Simulation summary

crystal; symmetry; case; theory; remark; result
wurtzite Al0.75Sc0.25N with Ca on 2.08% of the cation sites and O on 2.08% of the anion sites; -; stress-free, one quasi-random Al35Sc12CaN47O cell; HSE; -; "static permittivity perpendicular to c (at fixed strain) 8.97; static permittivity along c (at fixed strain) 12.13"
cyclo[CCHCH(O)CHCHCH](ads) + O(ads) → cyclo[CCCH(O)CHCHCH](ads) + OH(ads) on Mo(110); -; -; harmonic transition-state theory on optB88-vdW//rev-vdW-DF2; the same calculation in rev-vdW-DF2 missed its lab check on barriers; "log10 of the forward rate constant in s⁻¹ (200 °C, per site at unit coverages) -7.1; log10 of the forward rate constant in s⁻¹ (300 °C, per site at unit coverages) -3.6; log10 of the forward rate constant in s⁻¹ (400 °C, per site at unit coverages) -1.1; log10 of the backward rate constant in s⁻¹ (300 °C, per site at unit coverages) 5.6"
amorphous Ga-Zn mixed oxide with a molar Ga-to-Zn ratio of 1:1; -; "Ga atom (neighbours O at 1.88, 1.88 and 1.89 Å; nearest metal Zn at 2.94 Å; 1.81 Å from the defect) with the most spin in its sphere at an O vacancy (charge +1; the missing O was bonded to 2 Ga and 1 Zn; nearest metals Ga at 1.8 Å, Zn at 2.5 Å, Ga at 2.7 Å, Zn at 3.6 Å and Ga at 3.7 Å)"; r²SCAN; "a learned potential made the glass; this form is never the stable one in HSE06"; "net s spin on the atom (in its PAW sphere) 0.177 electrons; net p spin on the atom (in its PAW sphere) 0.131 electrons; net d spin on the atom (in its PAW sphere) -0.001 electrons"
CO-covered Co(0001); -; 0.85 nm² of surface per periodic cell; rev-vdW-DF2; not checked against measurements; "mean adsorption energy per adsorbate (negative if bound) (1.2 per nm²) -1.79 eV; mean adsorption energy per adsorbate (negative if bound) (4.7 per nm²) -1.83 eV; mean adsorption energy per adsorbate (negative if bound) (7.1 per nm²) -1.82 eV; mean adsorption energy per adsorbate (negative if bound) (9.4 per nm²) -1.83 eV; mean adsorption energy per adsorbate (negative if bound) (10.6 per nm²) -1.71 eV; mean adsorption energy per adsorbate (negative if bound) (11.8 per nm²) -1.65 eV"
tantalum vacancy defect in the amorphous phase of Cu50Ta50; -; average over sites; r²SCAN; "not checked against measurements; a learned potential made the glass; only 2 sites gave a value; sites were chosen for an easy hop of the host's atom"; formation energy (against bulk Ta) 2.33 eV
gas-phase reaction GeCl2(NH2)2 → GeCl2(NH2) + NH2; -; -; ωB97M(2)//PBE0-D3(BJ); not checked against measurements; bond dissociation enthalpy at 298 K 366.4 kJ/mol
amorphous Al2O3 surface with an OH density of 7.2 nm⁻²; -; CF3C2H4SH adsorbed, supercell area 1.11 nm², p_gas = 10 Pa; transition-state theory on r2SCAN+rVV10; "not checked against measurements; one patch of a glass that a learned potential made; the slab has a lower form"; log10 of the equilibrium fractional coverage by the intact molecule, ignoring reactions (250 °C) -5.4
amorphous Al2O3 on SnO(001); -; "O atom (bonded to 4 Sn at 2.18 to 2.24 Å; 7.6 Å into the SnO from the interface) in a stack"; r2SCAN ΔSCF on HSE06+D3(BJ) geometries; "atoms' shifts narrowly missed their lab check; one small model of the interface"; core-level O 1s binding-energy shift (relative to the mean line inside the SnO) 0.01 eV
c-Si; -; H_i-Zn_Si complex, charge 0, C1 but nearly Cs symmetry, local vibrational mode: the highest of 2, mainly a stretch of Si-H; r²SCAN; -; "share of the mode's kinetic energy (on the defect's H) 0.98; share of the mode's kinetic energy (on a Si 1.49 Å from the defect's H) 0.02; angle of the motion from a ⟨111⟩ direction (for the defect's H) 4 degrees"
gas-phase reaction SiCl3(NHiPr) → SiCl3(NH2) + propene; -; -; PBE0-D3(BJ); not checked against measurements; "activation enthalpy at 298 K (one step) 285.2 kJ/mol; activation entropy at 298 K and 1 bar (one step) 2 J/(mol K)"
aqueous complexation of [Ce(H2O)8]³⁺ with the dianion C2O4²⁻ yielding [Ce(C2O4)(H2O)6]⁺ plus 2 H2O; -; ligand, in any protonation state: oxalate; PBE0-D3(BJ)/SMD//B3LYP-D4 with no outer waters; "the same calculation in ωB97M-V/SMD missed its lab check; the method's mean absolute error on like measurements is 8.8 log units"; log10 of the binding constant at 25 °C 14.2
amorphous In-Ga-Zn oxide (In:Ga:Zn = 1:1:2); -; "O atom (bonded to 1 In, 1 Ga and 2 Zn; 2.82 Å from the defect) at an O vacancy holding two H (charge 0; as two H on metals; the missing O was bonded to 2 In and 2 Zn; nearest metals Zn at 1.8 Å, In at 2.2 Å, In at 2.4 Å, Zn at 3.0 Å and Ga at 3.4 Å)"; r²SCAN; "such values missed their lab check; a learned potential made the glass"; "quadrupole coupling C_Q of ¹⁷O -3.13 MHz; field-gradient asymmetry η 0.63"
complex formed between IrH(CO)4 and OH prior to the gas-phase abstraction yielding Ir(CO)4 and H2O; -; S = 1/2; ωB97M-V//ωB97X-D3(BJ); "not checked against measurements; strong spin-orbit coupling is left out"; enthalpy at 298 K relative to the separated reactants -40.7 kJ/mol
hydroxylated m-ZrO2(-111) slab carrying 4.5 bridging OH per nm²; -; "reaction O-H* + Hf(NMe2)4 → O-Hf(NMe2)3* + HNMe2 (Hf(NMe2)4 = tetrakis(dimethylamido)hafnium) at a full inhibitor layer of (dimethylamino)trimethylsilane (bound by SiMe3(NMe2) + H* → SiC3H9* + C2H7N; 3.0 per nm²), supercell area 1.33 nm², p_gas = 10 Pa"; transition-state theory on HSE06-D3(BJ)//r2SCAN+rVV10; "not checked against measurements; from a constrained structure, not a true saddle; the final products' energy is unknown; with estimated vibrations"; "log10 of the net rate per site in s⁻¹, ignoring competing reactions (150 °C) -45.6; log10 of the net rate per site in s⁻¹, ignoring competing reactions (250 °C) -38.5; log10 of the net rate per site in s⁻¹, ignoring competing reactions (350 °C) -33.6"
Cu_6 cluster on the clean α-MoO3(010) surface; -; unreacted with the surface; GGA-PBEsol; "the same calculation in r2SCAN+rVV10 missed its lab check; may include a change of the surface itself"; energy of the heaped or upright form less the flat-lying form 0.16 eV
borophosphosilicate glass (Si28B6P4O75, B:P:Si = 3:2:14); -; one Ne atom, at one cell's bottleneck, in a ring of 5 Si, 1 B, 1 P and 7 O atoms, centred 2.25 Å from the nearest atom of the undisturbed glass, closest contact Ne to B 2.47 Å; transition-state theory on r2SCAN+rVV10; "not checked against measurements; the glass is a bond-switching model; uncertain by an order of magnitude or more; a real film may be far more permeable"; "log10 of the permeability in mol/(m s Pa) (that cell's, dilute gas, 25 °C) -17.0; log10 of the permeability in mol/(m s Pa) (that cell's, dilute gas, 200 °C) -15.7; log10 of the permeability in mol/(m s Pa) (that cell's, dilute gas, 400 °C) -15.1; log10 of the permeability in mol/(m s Pa) (that cell's, dilute gas, 900 °C) -14.4"
wurtzite GaN; -; point defect Ti_i, μ_tot(q = +3) = 1 μB, μ_tot(q = +2) = 2 μB; DD-r2SCAN + one-dimensional multiphonon theory with HSE06 coupling; "one vibration describes it poorly; from an extrapolated curve; depends on where the coupling is taken; such values missed their lab check badly, and real capture can be far faster"; direct multiphonon capture cross-section at 300 K (electron capture at charge +3) 4.1e-15 cm²
the gas-phase dissociation TiF4(NHMe2)⁻ → TiF4⁻ + HNMe2; -; -; ωB97M-V//ωB97X-D3(BJ); not checked against measurements; dissociation energy at 0 K 0.45 eV
oxidative addition reaction IrCl(CO)3 + Si2H6 → Ir(SiH3)2Cl(CO)3 in the gas phase; -; -; transition-state theory with Eckart tunneling on PBE0-D3(BJ)//ωB97X-D3(BJ); "the same calculation in ωB97M-V missed its lab check on rates; may be far slower at low pressure"; "log10 of the rate constant in cm³ molecule⁻¹ s⁻¹ (100 °C, high-pressure limit) -19.9; log10 of the rate constant in cm³ molecule⁻¹ s⁻¹ (200 °C, high-pressure limit) -18.8; log10 of the rate constant in cm³ molecule⁻¹ s⁻¹ (300 °C, high-pressure limit) -18.1; log10 of the rate constant in cm³ molecule⁻¹ s⁻¹ (400 °C, high-pressure limit) -17.5"
Be/O co-substituted wurtzite AlN (2.08% of cation sites Be, 2.08% of anion sites O); -; zero stress, one Al47BeN47O special quasirandom structure (SQS); HSE06 on r2SCAN+rVV10 geometries; this method missed its lab check; calculated band gap (counting any defect levels) 5.6 eV
CH3CH2CH2* → CH3CH2CH* + H* on the Si/Ti-terminated C54-TiSi2(131) surface (lattice parameters a < b < c); -; -; r2SCAN+rVV10//rev-vdW-DF2; not checked against measurements; reaction energy (each species adsorbed separately) -0.03 eV
orthorhombic Ni2GeP; Pbcm; crystal structure from r²SCAN, lattice constants ordered c < b < a; PBEsol + Boltzmann transport with a constant mean free path; not checked against measurements; "transverse orbital magnetoresistance Δρ/ρ (averaged over three axes, with field times mean free path at 100 T nm) 4.8 %; transverse orbital magnetoresistance Δρ/ρ (averaged over three axes, with field times mean free path at 1000 T nm) 84 %; longitudinal orbital magnetoresistance Δρ/ρ (averaged over three axes, with field times mean free path at 100 T nm) 2.7 %; longitudinal orbital magnetoresistance Δρ/ρ (averaged over three axes, with field times mean free path at 1000 T nm) 32 %"
IrAl(110) slab with one Mg atom substituted at the Ir site 2.3 Å below its Al/Ir-terminated surface; -; -; BEEF-vdW on rescaled rev-vdW-DF2 geometries; the same calculation in rev-vdW-DF2 missed its lab check on pure metals; "substitution energy (Mg taken from solid Mg, Ir returned to solid Ir) 1.30 eV; segregation energy (from the like site 4.4 Å deep, negative if this site is favored) -0.64 eV"
wurtzite AlN with 16.7% Mg and 16.7% Hf on the cation sublattice; -; (0001) layer biaxially strained by +2%, one Al32Mg8Hf8N48 quasirandom cell, no configurational averaging; r²SCAN; the same calculation in HSE06 missed its lab check; calculated band gap (counting any defect levels) 2.5 eV